Computed values

When cubic ZrPdZnIn (space group F-43m, No. 216) is calculated with DFT (r2SCAN), the distance between the nearest palladium and indium atoms is 2.85 Å, the distance between the nearest zirconium and palladium atoms is 2.85 Å and the distance between the nearest zirconium and zinc atoms is 2.85 Å.